DFT results

Al2Ir3Mn [P-3m1], mercury atom occupying an aluminum lattice site, 1 in 12 by DFT-HSE06 (remark: doubtful: it includes the strain energy of another functional's geometry) → substitution energy E_sub 4.08 eV
Ag2CuSiS4 [I-4], In substituting for Si, 1 in 4 by r²SCAN+SOC (remark: doubtful: it includes the strain energy of another functional's geometry) → substitution energy E_sub 1.17 eV
Sn3Si2 [Cm], germanium atom occupying a silicon lattice site (next to 1 Si and 3 Sn), 1 in 12 by DFT-PBEsol → substitution energy E_sub -0.16 eV
Al4GaP2As3 [Cm], indium atom occupying an aluminum lattice site (site 3 of 4), 1 in 12 by PET-MAD-S 1.6+D3(BJ) (machine-learned potential) → substitution energy E_sub 0.63 eV
Gd3TaO7 [C2221], Se substituting for O (site 3 of 5), 1 in 28 by SevenNet-0+D3(BJ) (machine-learned potential) → substitution energy E_sub 4.90 eV
Zn4Zr3Se [I4/mcm], sulfur atom occupying a selenium lattice site, 1 in 4 by r²SCAN-L (remark: doubtful: it includes the strain energy of another functional's geometry) → substitution energy E_sub -0.81 eV
AgPtY2 [P4/mmm], aluminum atom occupying a platinum lattice site, 1 in 8 by MACE-MPA-0 (machine-learned potential) → substitution energy E_sub 1.66 eV
Sn3Ge3Si8 [R3m], arsenic atom occupying a germanium lattice site (site 3 of 3), 1 in 9 by GAM (remark: doubtful: it includes the strain energy of another functional's geometry) → substitution energy E_sub 0.81 eV
SnGeSe4, bismuth atom occupying a tin lattice site in a sheet, 1 in 4 by WC (remark: doubtful: it includes the strain energy of another functional's geometry) → substitution energy E_sub 0.75 eV
CuSiO3 [Pmma], chlorine atom occupying an oxygen lattice site (2-fold site), 1 in 18 by r²SCAN+D3(BJ) (remark: not the ground state) → substitution energy E_sub 3.96 eV
In7ScN8 [C2/m], arsenic atom occupying a nitrogen lattice site (site 1 of 4), 1 in 16 by MS1 (remark: doubtful: it includes the strain energy of another functional's geometry) → substitution energy E_sub 2.85 eV
Fe3O4 [Amm2], rhenium atom occupying an iron lattice site (site 1 of 2), 1 in 18 by DFT-PBEsol (remark: doubtful: it relaxed to a cell whose proportions differ from the given one's by over 8%) → substitution energy E_sub 1.23 eV
NbAlSr2O6 [I4/m], arsenic atom occupying an oxygen lattice site (site 1 of 2), 1 in 24 by DFT-HSE06 (remark: doubtful: it includes the strain energy of another functional's geometry) → substitution energy E_sub 9.37 eV
SnZnAg2S4 [I-42m], lead atom occupying a silver lattice site, 1 in 8 by PET-OMAD-S (machine-learned potential) → substitution energy E_sub 0.40 eV
Ba2SrIn2As4 [P-1], Ge substituting for As (3-fold site), 1 in 16 by PET-MAD-S 1.6 (machine-learned potential) → substitution energy E_sub 1.13 eV
TiAu2 [I4/mmm], Rh substituting for Au, 1 in 18 by DFT-PBEsol → substitution energy E_sub -0.71 eV
Ga4Ir2Sc [R-3m], tin atom occupying a gallium lattice site (10-fold site), 1 in 16 by mBEEF (remark: doubtful: it includes the strain energy of another functional's geometry) → substitution energy E_sub 0.59 eV
Ru2Sr2As2N [C2/m], phosphorus atom occupying an arsenic lattice site, 1 in 8 by r²SCAN+SOC (remark: doubtful: it includes the strain energy of another functional's geometry) → substitution energy E_sub -0.37 eV
Sc8Si3Te4Se [R-3m], tungsten atom occupying a scandium lattice site (next to 3 Si and 3 Te), 1 in 16 by r²SCAN+SOC (remark: doubtful: it includes the strain energy of another functional's geometry) → substitution energy E_sub 3.77 eV
Ga3In4As6Sb [Cm], selenium atom occupying an arsenic lattice site (site 2 of 6), 1 in 18 by DFT-HSE06 (remark: doubtful: it includes the strain energy of another functional's geometry) → substitution energy E_sub 0.16 eV
Zn2CdMgO4 [I-4], arsenic atom occupying an oxygen lattice site, 1 in 16 by DFT-PBEsol → substitution energy E_sub 5.06 eV
Mo2Ti2C3 [R-3m], boron atom occupying a carbon lattice site (next to 6 Ti), 1 in 12 by PET-OMat-S (machine-learned potential) → substitution energy E_sub 1.10 eV
SnAlRu3Y [P-6m2], cadmium atom occupying an aluminum lattice site, 1 in 6 by DFT-PBEsol → substitution energy E_sub 1.98 eV
RhTi2 [I4/mmm], zinc atom occupying a rhodium lattice site, 1 in 9 by DFT-r2SCAN → substitution energy E_sub 1.72 eV
Na3CrCl6 [P-31c], S substituting for Cl, 1 in 24 by DFT (LDA) (remark: doubtful: it includes the strain energy of another functional's geometry) → substitution energy E_sub 2.60 eV
Zn2Si3O8 [C2/m], hydrogen atom occupying an oxygen lattice site (site 1 of 4), 1 in 24 by DFT-r2SCAN → substitution energy E_sub 6.26 eV
Sr2AlBiO6 [P21/c], Ge substituting for Al, 1 in 4 by SG4 (remark: doubtful: it includes the strain energy of another functional's geometry) → substitution energy E_sub 2.76 eV
TiZr3Sb2As2 [P3m1], tantalum atom occupying a zirconium lattice site (site 2 of 3), 1 in 12 by PET-MAD-S 1.6 (machine-learned potential) → substitution energy E_sub 2.07 eV
Pt3Ru3MoTa [P-6m2], silver atom occupying a ruthenium lattice site, 1 in 9 by SCAN+rVV10 (remark: doubtful: it includes the strain energy of another functional's geometry) → substitution energy E_sub 1.34 eV
Ga3In5Sb8 [P1], germanium atom occupying a gallium lattice site (site 3 of 3), 1 in 6 by DFT-HSE06 (remark: doubtful: it includes the strain energy of another functional's geometry) → substitution energy E_sub 1.19 eV
VN [I4_1md], lead atom occupying a vanadium lattice site, 1 in 18 by r²SCAN-L (remark: doubtful: it includes the strain energy of another functional's geometry) → substitution energy E_sub 8.83 eV
IrNbSr [P4/nmm], hafnium atom occupying a niobium lattice site, 1 in 8 by OFR2 (remark: doubtful: it includes the strain energy of another functional's geometry) → substitution energy E_sub -0.76 eV